Computed values

Compound, Case, Method, Remark, E_CBM - E(1+/0) [eV], E_CBM - E(0/1-) [eV], E(1+/0) - E_VBM [eV], E(0/1-) - E_VBM [eV]
N on O's site in amorphous InGaZnO4 (cooled at 270 K/ps), "at an O site originally bonded to Ga at 1.87 Å, Ga at 1.92 Å, In at 2.18 Å, Zn at 2.22 Å", hybrid DFT (HSE06), "a learned potential made the glass; not checked against measurements, and a related check on crystals missed; a single hole may be bound too weakly; one site in one model; may include the glass's own relaxation", 0.83, 0.98, 1.47, 1.33